First-principles data

* Na_i in amorphous NbN, relaxed from the largest voids, mean over sites: r2SCAN meta-GGA (remark: a learned potential made the glass) Bader charge of Na at the transition state of the easiest hop 0.79 e, Bader volume of Na at the saddle point of the lowest-barrier hop 6.8 Å³, local magnetic moment of Na at the transition state of the lowest-barrier jump 0 μ_B, distance from Na to its nearest atom at the easiest hop's saddle 2.11 Å
* orthorhombic dimolybdenum carbide (Mo2C) [Pbcn, #60], diffusion of interstitial Na, axes a < c < b: r2SCAN meta-GGA Q_Bader(Na), lowest-energy state 0.69 e, m_Na, lowest-energy state 0 μ_B, ground-state relaxation volume 12.9 Å³, shortest Na-Mo distance in the lowest-energy state 2.34 Å, shortest Na-C distance in the lowest-energy state 2.36 Å
* RhSi [Pnma], added Na atom, having taken the site of one Si, which it pushed off: r2SCAN meta-GGA Na Bader charge 0.75 e, atomic magnetic moment of sodium 0 μ_B, relaxation volume ΔV_rel 19.7 Å³, d_min(Na-Si) 2.39 Å, d_min(Na-Rh) 2.40 Å
* an extra Na atom in amorphous Ti47N33O20, relaxed from the largest voids, mean over sites: r2SCAN meta-GGA (remark: a learned potential made the glass) Bader charge of Na at the transition state of the easiest hop 0.83 e, Bader volume of Na at the saddle point of the lowest-barrier hop 7.1 Å³, local magnetic moment of Na at the transition state of the lowest-barrier jump 0 μ_B, distance from Na to its nearest atom at the easiest hop's saddle 2.06 Å
* tetragonal N2TaTi [I41/amd, #141], Na substitutional on Ta (Na_Ta), an ordered alloy: r2SCAN meta-GGA Na Bader charge 0.81 e, atomic magnetic moment of sodium 0 μ_B, relaxation volume ΔV_rel 1.1 Å³, d_min(Na-N) 2.22 Å
* orthorhombic molybdenum mononitride (MoN) [Pnma, #62], one added atom of sodium, having taken the site of one Mo, which it pushed off: r2SCAN meta-GGA Na Bader charge 0.80 e, atomic magnetic moment of sodium 0 μ_B, relaxation volume ΔV_rel 21.6 Å³, d_min(Na-N) 2.10 Å, d_min(Na-Mo) 2.32 Å
* Na at an Cu site in a-Cu50Zr50, mean over sites: r2SCAN meta-GGA (remark: a learned potential made the glass) net Bader charge of Na 0.69 e, V_Bader(Na) 8.1 Å³, local moment on the Na atom 0 μ_B, nearest-neighbour distance from Na 2.63 Å